Simulation summary

r²SCAN predicts that Ag$_3$CrF$_6$ [C2/c, no. 15] has a shear modulus of 13 GPa and a Young's modulus of 36 GPa.
r2SCAN+rVV10 gives monoclinic Pb8Tb18TiI18 [No. 8] (remark: 4f moments left out) a net moment of 0.00 μB per atom.
r²SCAN gives LiPd$_2$Si [Fm-3m, no. 225] a shear modulus of 50 GPa and a Young's modulus of 134 GPa.
r²SCAN predicts that the (010) surface of PdSbO4 [Cmmm] has a surface energy of 0.40 J/m².
r2SCAN, with the LDA for the positron predicts that Ag$_7$AuF$_4$ [P3m1, no. 156] has a positron lifetime in the perfect crystal of 137 ps.
Experimentally, GaS (P63/mmc) has a formation enthalpy of -50 kcal/mol (298 K). rev-vdW-DF2 predicts that gallium monosulfide [P-3c1, no. 165] has an energy of formation of -0.67 eV per atom.
r2SCAN+rVV10 predicts that a (11-1)-oriented surface of Nb$_3$W$_2$Si$_3$C [C2/m, no. 12] has a surface energy of 2.63 J/m².
r²SCAN predicts that TbNiSn [Pnma, no. 62] has a volume of 20.3 Å³ per atom.
HSE06, as a correction to r2SCAN gives a (001)-oriented surface of Ba$_2$HfO$_4$ [I4/mmm, no. 139] an ionisation energy by HSE06 at the most stable face of 4.51 eV and an electron affinity by HSE06 of -0.34 eV.
derived from a search for surface states (r2SCAN+rVV10) gives CdBeTe2 [I-42d] (remark: may differ on a face or cut of like energy) a share of the crystal's semilocal gap that the face keeps of 100 %.
r²SCAN predicts that La$_{23}$TcO$_{24}$(O$_2$)$_{12}$ [Pm, no. 6] (remark: the magnetic order is undecided) has a net moment of 0.06 μB per atom.
HSE06 predicts that SnIrBr$_5$ [C2/m, no. 12] has a computed least direct gap of 2.57 eV.